First-principles data

LAK run on β-silicon nitride (P63/m, hexagonal) finished: electron effective mass m* = 0.49 m0; vs observed: Si3N4 (amorphous): electron mass = 0.5 m_e (film, approximate value)
DFT-PBEsol run on GaInO3 (R32, rhombohedral), +0.75% uniaxial strain along [0001] finished: electron effective mass m* = 0.18 m0
r2SCAN+D3(BJ) run on SiPCl (P1, triclinic), +0.8% uniaxial strain along [001] (remark: doubtful) finished: electron effective mass m* = 0.84 m0
DFT-PBEsol run on Ga2Al2B3As7 (I-4m2, tetragonal), +2.4% uniaxial strain along [100], other dimensions held finished: electron effective mass m* = 0.29 m0
DFT-PBE run on ferroelectric LiTaO3 (R3c) (remark: doubtful) finished: electron effective mass m* = 0.97 m0
DFT-r2SCAN run on Ga8P3As5 (P2, monoclinic) finished: electron effective mass m* = 0.08 m0
RPBE run on Li4ZrTiSi2O10 (P4mm, tetragonal), +2.4% biaxial strain in the (001) plane, other dimensions held finished: electron effective mass m* = 2.29 m0
DFT-PBE run on 14H-SiC (P3m1), +1% biaxial strain in the (10-10) plane finished: electron effective mass m* = 0.47 m0; vs observed: unstrained SiC (phase not stated): electron mass = 0.6 m_e (mean value)
DFT-PBE run on Mg2Sc2AlGaO8 (Pm, monoclinic) finished: electron effective mass m* = 0.45 m0
DFT-PBEsol run on InAlPAs (Pm, monoclinic), -1.5% uniaxial strain along [010] finished: electron effective mass m* = 0.09 m0
DFT-PBE run on Ga3PAs2 (P63mc, hexagonal) finished: electron effective mass m* = 0.04 m0
revTPSS run on Pb2ZrHfO6 (P4mm, tetragonal) finished: electron effective mass m* = 0.31 m0